DFT results

GGA-PBE run on B2 ruthenium monosilicide finished: bulk modulus = 254 GPa
GGA-PBE run on Co3Ta5B (space group P6_3/mcm, no. 193) finished: density = 14.13 g/cm³, energy above competing phases = 111 meV/atom, cohesive energy = 7.16 eV/atom, states at Fermi level = 1.11 per eV per atom
r²SCAN run on Pt2ReMo (space group Pmm2, no. 25) finished: shear modulus = 147.3 GPa, Young's modulus = 384 GPa
r²SCAN run on Ti2RuOs3Ge2 (space group Cmmm) finished: density = 13.50 g/cm³, energy above competing phases = 53 meV/atom, cohesive energy = 6.43 eV/atom, states at Fermi level = 0.04 per eV per atom
G0W0 with spin-orbit coupling run on Sn2SeS3 (space group Pm, no. 6) finished: calculated band gap = 1.98 eV
r²SCAN run on Mo4LaCN4 (space group P4/mmm, no. 123), spin-unpolarized finished: calculated band gap = 0.00 eV
GGA-PBE run on Ca3CrN3 (space group Cmcm) finished: largest atomic moment = 0.56 μB, magnetisation = 0.00 T, size of the spin polarisation at Fermi level = 0.0 %, lead of parallel spins over the best other order = -19 meV per magnetic atom
r2SCAN+rVV10 run on TaKN2 (space group P2_12_12_1, no. 19) finished: density = 5.65 g/cm³, energy above competing phases = -231 meV/atom, cohesive energy = 5.85 eV/atom
r²SCAN run on Ni4Mn3Mg (space group Im-3m, no. 229) finished: density = 6.99 g/cm³, cohesive energy = 4.00 eV/atom, states at Fermi level = 0.364 per eV per atom
r²SCAN run on AlTlLiF5 (space group Pc, no. 7) finished: calculated band gap = 5.64 eV
r²SCAN run on MnMg2N3 (space group Cmc2_1, no. 36) finished: largest atomic moment = 1.62 μB, magnetisation = 0.00 T, lead of parallel spins over the best other order = -1 meV per magnetic atom
r2SCAN+rVV10 run on AlLiGeN2 (space group P-3m1, no. 164) finished: volume = 11.7 Å³ per atom
r2SCAN+D4 run on C6H8S3 (space group C2, no. 5) finished: density = 1.43 g/cm³, energy above competing phases = 153 meV/atom
r²SCAN run on barium pyrosulfate (BaS2O7) (space group P2/c, no. 13) finished: energy of formation = -1.92 eV per atom
HSE run on Ta3Ba2KO10 (space group Amm2, no. 38) finished: energy of formation = -2.99 eV per atom
r²SCAN run on GaAlO3 (space group R-3) finished: density = 5.30 g/cm³, cohesive energy = 5.68 eV/atom